First-principles data

LAK gives Sn (space group Imma) a D(E) averaged from about 0.4 eV below to about 0.4 eV above EF of 0.454 states/eV per atom.
PBEsol gives Li7Mn4CoO12 (space group C2) ((001) plane strained biaxially by +1%) (remark: not the ground state) a max. atomic spin moment ms of 3.485 Bohr magnetons, a strain energy per atom of 1.423 meV per atom and a mean biaxial stress (tension positive) of 3.114 GPa.
r2SCAN gives YScGa2N4 (space group P4/mmm) (using the YScAl2N4 cell parameters) (remark: doubtful) a D(E) averaged from about 0.2 eV below to about 0.2 eV above EF of 0.032 states/eV per atom.
HSE06@PBE predicts that tetragonal BiOBr (space group P4/nmm) (+1.6% biaxial strain in the (001) plane) has a calculated Eg of 2.92 eV. Experiment gives unstrained BiOBr (matlockite, P4/nmm) a band gap of 2.64 eV (indirect).
HSEsol gives TaVNb2O10 (space group P1) ((010) plane strained biaxially by -4.5%) a calculated Eg of 2.94 eV.
r2SCAN+rVV10 predicts that SrTi2B2O7 (space group R32) (+3% uniaxial deformation along [11-20]) has a max. atomic spin moment ms of 0.918 Bohr magnetons.
PET-OMat-S (machine-learned potential) predicts that CdCoC2S6 (space group R-3) has a Hill-averaged shear modulus GH of 22.85 GPa, an E_VRH of 60.47 GPa, an elastic tensor component C11 of 124.1 GPa, an elastic tensor component C12 of 41.28 GPa, an elastic tensor component C13 of 36.30 GPa and an elastic tensor component C33 of 64.52 GPa.
r2SCAN predicts that Sr2HfTiO6 (space group Pmm2) (remark: doubtful: it includes the strain energy of another functional's geometry) has an enthalpy of formation of -3.58 eV/atom.